Calculated properties

NaLi₃B₂F₁₀ in #12 (biaxial ε_∥ = +0.5%, (001) plane) was studied in BEEF-vdW, where its energy relative to the unstrained cell equals -0.024 meV/atom and its mean in-plane stress, positive in tension equals 0.407 GPa. Within r2SCAN meta-GGA, Sc₂MoO₆ in #121 is found to have a volume of 12.1 Å³/atom. Within r²SCAN+D3(BJ), LiSeO₃F in #12 is found to have a density of 3.153 g/cm³, a mean distance to the nearest neighbour of 1.676 Å, a lattice constant a of 8.930 Å, a lattice constant b of 7.655 Å, a lattice constant c of 4.719 Å and a β of the conventional cell of 93.16 °. Ag₂CaSnS₄ in #121 was studied in GGA-PBEsol (remark: without LO-TO splitting), where its highest zone-center phonon frequency equals 343 cm-1.